Simulation summary

Task: estimate the HSE06 hybrid DFT result for hexagonal KLiS (space group P-6m2).
Answer: calculated lowest direct band-gap energy E$_{dir}$ 3.753 eV

Q: What does mBEEF give for rhombohedral ordered Mg$_{0.5}$Zn$_{0.5}$O (space group R-3m) (under +1.8% shear between [0001] and [11-20])?
A: The ΔE vs. the undeformed cell is 0.885 meV/atom and the stress in shear is 1.639 GPa.

Q: What does MS2 give for cubic LiZrRhGe (space group F-43m)?
A: The ΔH$_{f}$ is -0.79 eV per atom.

Task: estimate the HSE12s result for monoclinic Ca$_{6}$Al$_{2}$N (space group C2/m).
Answer: electronic DOS in a window of about ±0.2 eV centered on the Fermi energy 0.907 states/eV per atom

Task: estimate the r2SCAN meta-GGA result for orthorhombic ordered Zr$_{0.25}$Ti$_{0.75}$TaSi (space group Amm2).
Answer: cell volume per atom 17.0 Å3/atom

Q: What does r2SCAN+SOC give for cubic ordered Ba$_{0.75}$Sr$_{0.25}$O (space group Pm-3m) (under +4.5% shear between [110] and [001])?
A: The calculated lowest direct band-gap energy E$_{dir}$ is 2.402 eV.

Task: estimate the N12 result for trigonal ordered Ba$_{0.5}$Sr$_{0.5}$AgP (space group P-3m1) (remark: doubtful: the gap is so narrow that the bands may be inverted).
Answer: CBM effective mass 0.45 m_0

Task: estimate the mBEEF result for tetragonal Mo$_{2}$Ag$_{2}$Cu (space group I4mm) (uniaxial [001] strain of +2.4%, laterally clamped).
Answer: electronic DOS in a window of about ±0.2 eV centered on the Fermi energy 0.697 states/eV per atom

Task: estimate the HSE06 hybrid DFT result for tetragonal Cu$_{2}$NiAl$_{3}$ (space group P4/mmm).
Answer: electronic DOS in a window of about ±0.2 eV centered on the Fermi energy 0.156 states/eV per atom

Q: What does HSE06 hybrid DFT give for Cd4SSe3 (space group Pmn21) (at 6 GPa)?
A: The lowest zone-centre optic mode frequency (negative when imaginary) is 24.07 cm-1.

Task: estimate the BEEF-vdW result for tetragonal MgAg$_{2}$SiSe$_{4}$ (space group I-42m).
Answer: CBM effective mass 0.13 m_0

Q: What does DFT (PBEsol) give for monoclinic Ga$_{3}$AlN$_{3}$As (space group Cm)?
A: The electronic DOS in a window of about ±0.2 eV centered on the Fermi energy is 0.061 states/eV per atom.